Task: estimate the r2SCAN result for substitutional Nb on the Mo site (NbMo) (site 2 of 3) in PtMo$_2$W in Amm2 (1/16 substitution).
Answer: density of states N(E) averaged over approximately E$_F$ ± 0.4 eV 0.798 states/eV per atom